1. WRu3 (P63/mmc): Eliashberg theory (on r²SCAN's linear response, with PBEsol's spin-orbit correction) Sommerfeld coefficient γ in r2SCAN, with any correction for spin-orbit coupling 20.18 mJ/(mol K²), superconducting temperature by anisotropic Eliashberg theory in r2SCAN, with any correction for spin-orbit coupling 10.0 K, electron-phonon coupling λ 0.88, superconducting temperature by isotropic Eliashberg theory in r2SCAN, with any correction for spin-orbit coupling 9.4 K, spread of the superconducting gap over the Fermi surface in r2SCAN, with any correction for spin-orbit coupling 41 %, London penetration depth without defects in r2SCAN, with any correction for spin-orbit coupling 51 nm
2. scheelite-type RbOsO4: r2SCAN net magnetic moment 0.0 μB/atom
3. Na9Li3Fe6(PO4)8 (R3): r²SCAN+U (remark: the magnetic order is undecided) largest atomic moment 3.37 μB, magnetisation 0.00 T, lead of parallel spins over the best other order -1 meV per magnetic atom
4. VP2O6 (C2/c): r²SCAN+U largest atomic moment 2.24 μB, magnetisation 0.00 T, lead of parallel spins over the best other order -55 meV per magnetic atom
5. Ca3Zr4TaN8 (R-3m): r2SCAN width of the clear window above the lowest plasmon 0.00 eV, width of the hyperbolic range of photon energy 0.00 eV, chroma C* 44, lightness L* 38, redness a* 37, yellowness b* -24
6. Cd3Te2S (Cc): r2SCAN calculated band gap 1.1 eV
7. AcSeS (201) surface (Pnma): r2SCAN (remark: perhaps lowered by a distortion) surface energy 0.5 J/m2
8. Sc3S4 (Cmmm): phonons alone in PBEsol, at 300 K mean free path of electrons at 300 K 10.9 nm